a-HfO2 slab with 6.7 surface OH per nm², reaction C5H9O2* + H2O → tBuCOOH + OH* at a full inhibitor layer of pivalic acid (bound by tBuCOOH + OH* → C5H9O2* + H2O; 3.3 per nm²), A = 1.19 nm², P = 10 Pa
functional: transition-state theory on HSE06-D3(BJ)//r2SCAN+rVV10
remark: r2SCAN+rVV10 missed its lab check on layers' densities and losses; a higher saddle may lie on the way; includes a rearrangement of the surface; one patch of a glass that a learned potential made
log₁₀ of the net reaction rate per surface site (s⁻¹) at 150 °C, side reactions ignored: -3.0
log₁₀ of the net reaction rate per surface site (s⁻¹) at 250 °C, side reactions ignored: -1.7
log₁₀ of the net reaction rate per surface site (s⁻¹) at 350 °C, side reactions ignored: -1.2
log₁₀ of the net reaction rate per surface site (s⁻¹) at 450 °C, side reactions ignored: -1.0